First-principles data

Crystal & Space group & System & Theory & Remark & γ_surf [J m-2] \\
\hline
CsO3Br & R3m & (11-20) surface, 9.7 Å film & MS1 & doubtful: it includes the strain energy of another functional's geometry & 0.15 \\